First-principles data

We ran PBEsol at r2SCAN's lattice on a Si-on-As substitution adjacent to a vacancy on the As sublattice in zinc-blende GaAs (C1 geometry, q = 0) and found that its mean distance from Si to 4 Ga neighbours (for the defect's Si, 64-site cell, one k-point) is 2.378 Å.